DFT results

## TiSi2-type titanium digermanide (001) surface, 6.6 Å thick film
PBEsol results
surface energy γ: 1.8 J m-2

## pyrite copper disulphide
LDA results
D(E) averaged from about 0.4 eV below to about 0.4 eV above E_F: 0.494 states/eV per atom